Q: What does harmonic transition-state theory on rev-vdW-DF2 give for the reaction cyclo[C(CH2CH3)(SiH2)CHCHCHCH]* → cyclo[C(CH2CH3)(SiH)CHCHCHCH]* + H* on Si-terminated CoSi2(111) (remark: this method missed its lab check on barriers)?
A: The log10 of the rate constant of the forward reaction in s⁻¹ at 200 °C is 12.6, the log10 of the rate constant of the forward reaction in s⁻¹ at 300 °C is 13.0, the log10 of the rate constant of the forward reaction in s⁻¹ at 400 °C is 13.1 and the log10 kb (s⁻¹ per site, unit coverages) at 300 °C is 8.1.

Q: What does r2SCAN+rVV10 give for the reaction SiH2CH3* + H* → SiH2* + CH4(g) (elimination from an adsorbed fragment; the group's CH3 leaves with the other site's H) at two neighbouring atoms of a step's edge (Si-SiH2CH3 and Si-H) on otherwise H-passivated Si(001)-2×1 surface with non-rebonded SB steps (surface cell area 4.73 nm²)?
A: The TS distance between the C and H atoms that become bonded is 1.26 Å, the d(Si–C) at the TS (bond cleaved) is 2.11 Å, the d(Si–H) at the TS (bond cleaved) is 2.15 Å and the lower limit of the transition-state imaginary frequency is 625 cm⁻¹.

Q: What does rev-vdW-DF2//r2SCAN+rVV10 give for the reaction O-H* + HfBr4 → O-HfBr3* + HBr (first ligand exchange) on hydroxylated monoclinic HfO2(-111) with 2.3 terminal and 2.3 bridging OH/nm² (surface cell area 1.31 nm²) (remark: r2SCAN+rVV10 missed its lab check on barriers; a lower path may exist; other bonds change too)?
A: The activation energy from the adsorbed state is 0.71 eV, the apparent barrier referenced to separated reactants is -1.51 eV, the reverse barrier from an intermediate is 1.04 eV and the overall reaction barrier, maximum energy rise from any state to a subsequent state, including product desorption is 1.07 eV.

Task: estimate the DFT (r2SCAN) result for a Ga atom (bonded to 4 O; 3.52 Å from the defect) at an O vacancy holding two H (charge 0; as two H on metals; the missing O was bonded to 1 Ga and 3 Zn; nearest metals Zn at 2.0 Å, Zn at 2.1 Å, Ga at 2.6 Å, Zn at 2.8 Å and Zn at 3.3 Å) in amorphous 1:3:6 indium-gallium-zinc oxide (remark: such values missed their lab check; a learned potential made the glass).
Answer: C_Q (e²qQ/h) of ⁷¹Ga -13.8 MHz and electric field gradient asymmetry parameter 0.36

Task: estimate the ωB97M-V//ωB97X-D3(BJ) result for the gas-phase dissociation SnH3(NHtBu) → SnH3 + NHtBu (remark: not checked against measurements).
Answer: BDE at 0 K 2.87 eV

Q: What does a collision-limit estimate on PBE0-D3(BJ) give for the gas-phase reaction Zr(NCO)4 → Zr(NCO)3 + NCO (remark: not checked against measurements)?
A: The log10 of the upper limit to the high-pressure-limit rate constant (s⁻¹) at 200 °C is -35.2, the log10 of the upper limit to the high-pressure-limit rate constant (s⁻¹) at 300 °C is -25.7 and the log10 of the upper limit to the high-pressure-limit rate constant (s⁻¹) at 400 °C is -19.0.

Task: estimate the ωB97M-V//ωB97X-D3(BJ) result for the gas-phase dissociation Ir(CO)(PH3) → Ir(CO) + PH3 (remark: not checked against measurements).
Answer: BDE at 0 K 1.77 eV

Task: estimate the HSE06 on r2SCAN geometries result for an O atom (neighbours Ga at 1.83 Å (which has 4 O), Ga at 1.90 Å (4 O), Ga at 2.05 Å (4 O); 2.29 Å from the defect) at an O vacancy holding one H (charge -1; as H on metal; the missing O was bonded to 3 Ga; nearest metals Ga at 1.8 Å, Ga at 1.9 Å, Ga at 2.2 Å, Ga at 3.3 Å and Ga at 3.9 Å) in non-crystalline In-Ga oxide of metal composition In:Ga = 1:5 (remark: such values missed their lab check; a learned potential made the glass; metals trap two of the electrons, and in HSE06 such forms are almost never as stable as charge +1).
Answer: C_Q (e²qQ/h) of ¹⁷O 5.59 MHz and electric field gradient asymmetry parameter 0.74

Task: estimate the PBEsol on HSE06 geometries result for an O interstitial (O_i) in monoclinic ZrO2 (space group P2_1/c) (charge -1, spin 1/2, about C1 symmetry, nucleus: O with 3 Zr at 2.05 to 2.16 Å, 2.52 Å from the atom with the most spin) (remark: this charge is never the stable one; the sign means little, as η is near 1).
Answer: ¹⁷O quadrupolar coupling constant CQ 0.63 MHz

Task: estimate the rev-vdW-DF2 result for Ir on Pt's site beside a vacancy of S in free-standing monolayer 1T-PtS2 (remark: such values missed their lab check).
Answer: (+/0) defect level above the top of the valence band 0.08 eV, donor ionization energy (+/0) 1.68 eV, vacuum-aligned ε(+1/0) -6.48 eV, acceptor ionization energy (0/-) 1.05 eV, (0/-) defect level below the bottom of the conduction band 0.71 eV and vacuum-aligned ε(0/-1) -5.52 eV

Q: What does DFT (r2SCAN) give for an O atom (bonded to 1 In, 1 Ga and 1 Zn; 3.18 Å from the defect) at an O vacancy (charge 0; the missing O was bonded to 1 In, 1 Ga and 2 Zn; nearest metals Zn at 1.8 Å, Ga at 2.1 Å, In at 2.5 Å, Zn at 2.6 Å and Zn at 2.9 Å) in amorphous 1:1:2 indium-gallium-zinc oxide (remark: not checked against measurements; a learned potential made the glass; with the core hole its sign may differ)?
A: The initial-state O 1s core-level binding energy shift relative to the O average in the defect-free film is 0.02 eV and the initial-state O 1s core-level shift (CLS) from the same atom's binding energy in the pristine structure is 0.22 eV.

Q: What does DD-PBE0 on r2SCAN geometries give for an interstitial Ge atom in OSG (SiCOH) with two methyl groups per three Si atoms (average of the lowest-energy sites of the cells) (remark: not checked against measurements; the glass is a bond-switching model)?
A: The (2+/+) defect level above the top of the valence band is 3.96 eV and the (+/0) defect level above the top of the valence band is 4.05 eV.